First-principles data

Task: estimate the DFT (r2SCAN) result for the (111) facet of orthorhombic TiSi$_2$ (titanium disilicide) [Fddd] (C54 structure, axes b < a < c, 18.6 Å slab, relaxed in the 1×1 cell, cut between atomic planes 0.28 Å apart, with Si outermost on both sides, for the Si atom 0.64 Å below the outermost atom).
Answer: outward relaxation relative to the bulk-terminated position -0.03 angstrom, displacement parallel to the surface from the ideal bulk site 0.13 angstrom, Bader charge -0.75 e and nearest-neighbor Si-Si distance 2.394 angstrom

Task: estimate the HSE06 on r2SCAN geometries result for an In atom (bonded to 5 O; 1.81 Å from the defect) at an O vacancy (charge +2; the missing O was bonded to 4 In; nearest metals In at 1.8 Å, In at 2.3 Å, In at 2.7 Å, In at 2.7 Å and In at 3.4 Å) in non-crystalline In-Zn oxide of metal composition In:Zn = 1:1 (remark: such values missed their lab check, which had only other elements; a learned potential made the glass; the structure isn't a minimum in HSE06; includes a lasting rearrangement of the glass).
Answer: indium-115 quadrupolar coupling C_Q -329 MHz

Task: estimate the r2SCAN+rVV10 result for the reaction Si-O + HF → Si-F + H-O of one molecule with one Si-O bond in vitreous Si$_2$N$_2$O (at one 1.64 Å bond picked as typical, with the attacked Si bonded to 1 O and 3 N, and the leaving O to 2 Si at an angle of 122° to the bond) (remark: a learned potential made the glass).
Answer: ZPVE contribution to the reactant-complex energy (w.r.t. the infinitely separated molecule and glass) 0.08 eV

Q: What does r2SCAN+rVV10 give for the reaction Mo(CO)6 → Mo(CO)5* + CO at a full inhibitor layer of iodoethane (bound by EtI + H* → C2H5* + HI; 4.5 per nm²) on amorphous Al$_2$O$_3$ film surface with an areal OH density of 7.2/nm² (1.11 nm² cell) (remark: not checked against measurements; one patch of a glass that a learned potential made; the slab has a lower form)?
A: The adsorbed-product state energy with respect to the isolated reactants is 1.41 eV and the overall energy change of reaction from isolated reactants to isolated products is 1.43 eV.

Q: What does B2GP-PLYP-D3(BJ)//ωB97X-D3(BJ) give for the gas-phase dissociation SiCl2(OEt) → SiCl2 + OEt (remark: not checked against measurements; a structure keeps a stray imaginary mode)?
A: The BDE at 0 K is 3.11 eV.

Task: estimate the B3LYP-D4/C-PCM result for the first transition state in the aqueous oxidation of the Ga-As bond of Ga(OH)2(H2O)-AsH2 (a cluster model of GaAs) by H2O2 (1 further explicit water, etchant at 1 mol/L, multistep oxidation; at this point: As-O forms, O-O breaks and 2 H transfers).
Answer: length of the Ga–As bond to the leaving group 2.429 angstrom and magnitude of the imaginary frequency ν‡ 558 cm^-1

Q: What does ωB97M-V//PBE0-D3(BJ) give for the gas-phase reaction SiF3(SMe) → SiF3 + SMe (remark: not checked against measurements)?
A: The reaction enthalpy for bond cleavage at 298 K is 394.1 kJ/mol, the free energy change ΔG for the reaction at 298 K, 1 bar is 345 kJ/mol, the free energy change ΔG for the reaction at 500 K, 1 bar is 311 kJ/mol and the free energy change ΔG for the reaction at 700 K, 1 bar is 277 kJ/mol.

Task: estimate the r2SCAN+rVV10 result for one Re atom on free-standing pristine monolayer 1T-HfS2 (where it lands).
Answer: Bader charge of Re 0.39 e, Hirshfeld atomic spin moment, Re 0.79 μ_B, net spin magnetization 1 μ_B, minimum Re–S separation 2.28 angstrom and minimum Re–Hf separation 2.85 angstrom

Q: What does RPBE//r2SCAN+rVV10 give for the etch step (*O)SiF3 + H2O(g) → *OH + SiF3(OH)(g) (H2O breaking the last Si-O back bond; once the site has reacted with 1 HF) on amorphous SiO$_2$ with a surface F coverage of 4.1 nm⁻² (at the Si that starts bonded to F at 1.56, F at 1.57, F at 1.57 and O at 1.61 Å, whose 1.61 Å bond breaks, 1.45 nm² cell) (remark: not checked against measurements; one patch of a glass that a learned potential made; one site of one small amorphous model; the surface is metastable, as it has a lower form)?
A: The adsorption energy E$_{ads}$ before reaction (negative = exothermic) is 0.05 eV, the relative energy of the separated products (separated reactants = 0) is -0.25 eV, the ΔE$_{rxn}$ (separated reactants → separated products, best site found) is -0.27 eV, the adsorbed product complex energy with respect to the isolated reactants is -0.29 eV and the desorption energy E$_{des}$ of the volatile product is 0.04 eV.

Task: estimate the PBE0-D3(BJ)//ωB97X-D3(BJ) result for bond breaking in a free VBr molecule to give neutral V and Br atoms (remark: not checked against measurements; includes a large, rough spin-orbit shift; a ground state's spin is unsure).
Answer: BDE at 0 K 4.09 eV

Q: What does harmonic transition-state theory on r2SCAN+rVV10//rev-vdW-DF2 give for the loss of one O atom from adsorbed CH$_3$CCHC(C)O to the Mo(321) surface, leaving CH$_3$CCHCC* and O* (remark: the same calculation in rev-vdW-DF2 missed its lab check on barriers)?
A: The log10 k$_{fwd}$ (s⁻¹) at 200 °C is 6.5, the log10 k$_{fwd}$ (s⁻¹) at 300 °C is 7.6, the log10 k$_{fwd}$ (s⁻¹) at 400 °C is 8.5 and the log₁₀(k_−1/s⁻¹), reverse step, per site with θ = 1 for each reacting adsorbate, T = 300 °C is -7.5.

Task: estimate the r2SCAN with semicore states result for an O atom (bonded to 1 In, 2 Ga and 1 Zn at 1.87 to 2.22 Å) in amorphous 1:1:2 indium-gallium-zinc oxide (defect-free, quenched sample 3) (remark: such values missed their lab check; a learned potential made the glass; the sign means little, as η is near 1).
Answer: ¹⁷O quadrupole coupling constant (C_Q) -2.26 MHz

Q: What does LAK on r2SCAN geometries give for an O atom (neighbours Zn at 1.92 Å (which has 4 O), In at 2.04 Å (4 O), In at 2.11 Å (5 O); 3.0 Å from the defect) at an O vacancy (charge 0; the missing O was bonded to 2 In and 1 Ga; nearest metals Ga at 1.6 Å, In at 1.8 Å, In at 2.4 Å, Ga at 3.4 Å and In at 3.6 Å) in underdense amorphous InGaZnO$_4$ of density 4.75 g/cm³ (remark: such values missed their lab check; a learned potential made the glass)?
A: The ¹⁷O quadrupole coupling constant (C_Q) is 4.69 MHz and the electric field gradient asymmetry parameter is 0.52.

Task: estimate the r2SCAN molecular dynamics result for one impact of a neutral 15 eV Ar atom on fluorinated monoclinic HfO2(-111), with 18.3 F per nm² (incident along the normal, on a line that passes 1.14 Å from F 1.0 Å above the top and 1.30 Å from Hf 0.5 Å below the top, slab at 0 K, depths below the host's highest atom, negative above it) (remark: the total energy wasn't well conserved; one trajectory, not a mean).
Answer: kinetic energy of the substrate at t = 82.1 fs 4.36 eV, kinetic energy of the substrate at t = 127.1 fs 5.58 eV, kinetic energy of the substrate at t = 145.1 fs 5.72 eV, kinetic energy of the substrate at t = 163.1 fs 5.84 eV, kinetic energy of the substrate at t = 199.1 fs 4.47 eV and kinetic energy of the substrate at t = 241.1 fs 5.18 eV

Task: estimate the RPBE ΔSCF on r2SCAN+rVV10 geometries result for a Ta atom (bonded to 5 N, and to 2 Al of the surface) of intact adsorbed Ta(NMe2)5 on pristine RuAl(110) (coverage 1.00 per nm²) (remark: its lab check passed, but had no case like this; its calibration, in a metal, may not carry over; at best metastable, as a reacted form is lower; less sure for a transition metal in a compound).
Answer: Ta 4f7/2 XPS peak position on a Fermi-referenced binding-energy scale calibrated with one measured line 24.16 eV

Q: What does DD-PBE0 on HSE06 geometries give for a missing nitrogen atom ($\mathrm{v_{N}}$) in zinc blende boron nitride (charge +2, spin 1/2, about Td symmetry, nucleus: N with 4 B at 1.49 to 1.61 Å, 1.49 Å from the atom with the most spin, mean of 12 alike)?
A: The isotropic hyperfine parameter A$_{iso}$ of ¹⁴N is -0.28 MHz, the ¹⁴N anisotropic hyperfine constant b (A∥ = a + 2b) is 0.96 MHz, the ¹⁴N nuclear quadrupole coupling constant is -0.53 MHz and the N↑ − N↓ in the atom's Voronoi cell is 0.013 electrons.